Calculated properties

DFT-LDA predicts that ordered Ga$_{0.4}$Al$_{0.6}$N (#160) has a conduction-band effective mass of 0.25 m_0.
HSE12 gives A15 Mo$_3$Ir (uniaxial [111] strain of -1%) a computed E$_g$ of 0.00 eV. Experiment gives unstrained Mo3Ir (Pm-3n) a band gap of 0 eV (a metal, no gap).
hybrid DFT (HSE06) gives LaAuGa$_2$Al$_4$ (#123) a computed E$_g$ of 0.00 eV.
DFT (r2SCAN) gives Ta$_2$NbGa$_2$ (#127) (remark: without LO-TO splitting) a highest optical phonon frequency at Γ of 306 cm⁻¹.
SevenNet-0 (machine-learned potential) predicts that ordered Ta$_{0.25}$Nb$_{0.75}$Pd (#139) has a V/N of 16.6 Å^3/atom.
evGW@r²SCAN gives Ga$_2$AlP$_3$ (#21) (at the lattice parameters of Ga$_2$AlAs$_3$) a computed E$_g$ of 2.37 eV.
DFT (PBEsol) gives Ca$_2$IrInN (#123) an incompressibility of 83 GPa.
hybrid DFT (HSE06) predicts that YZr4O9 (P1) (at 5 GPa) has an electronic DOS in a window of about ±0.4 eV centered on the Fermi energy of 0.177 states/eV per atom.